First-principles data

According to HSE06, C2H2N3Cl (Cmc21) has a computed bandgap of 5.33 eV. At the HSE06 level, LaAsP4 (P-1) shows a computed minimum direct energy gap of 0.98 eV. At the PBE level, bismuth telluride (C2/m) shows a computed bandgap of 0.21 eV. Experimentally, Bi2Te3 (R-3m) has a band gap of 0.15 eV (300 K). According to r²SCAN, Li4Re5N10 (Cm) has a magnetization M of 0.00 μ_B/atom. According to PBE, beta-sodium gallate has a calculated density of 3.78 g cm⁻³, a formation energy ΔE_cp relative to the most competing phases of -158 meV/atom and an E_coh of 4.34 eV/atom. In experiments on it, the density is 3.91 g/cm³ (β-NaFeO2 type). According to r²SCAN, LiSn4S8 (P-3m1) has a computed bandgap of 0.00 eV. At the HSE06 level, K2LiCrF6 (P4/mmm) shows an E_form of -3.03 eV/atom. According to r²SCAN, Be2VN3 (P-3m1) has a volume of 8.0 Å³/atom. According to r²SCAN+U, SrFeAlO4 (P63) has a magnetization M of 0.00 μ_B/atom. According to r²SCAN, V3NiPt2 (P4/mmm) has an E_form of -0.45 eV/atom. According to r²SCAN, SnBi2 (R-3m) has a computed bandgap of 0.00 eV. According to r²SCAN+rVV10, SnBrF (P4/nmm) has a calculated density of 5.66 g cm⁻³, a formation energy ΔE_cp relative to the most competing phases of 37 meV/atom and an E_coh of 3.56 eV/atom. According to PBE, Cs2AgI3 (Cmc21) has a calculated density of 3.95 g cm⁻³, a formation energy ΔE_cp relative to the most competing phases of 28 meV/atom and an E_coh of 2.44 eV/atom. According to r²SCAN+U, vanadium monoxide (Amm2) has a calculated density of 5.55 g cm⁻³. When VO (Fm-3m) is measured, the density is 5.76 g/cm³ (288 to 298 K). According to r²SCAN+D4, bismuth dioxide (I41/amd) has a computed bandgap of 0.91 eV. As measured, BiO2 (monoclinic, C2/c) has an optical gap of 2.0 eV (powder, UV-Vis diffuse reflectance). At the HSE06 level, Sr2ZnAs2 (Cmc21) shows a computed minimum direct energy gap of 1.13 eV, a calculated density of 4.74 g cm⁻³ and a formation energy ΔE_cp relative to the most competing phases of -65 meV/atom.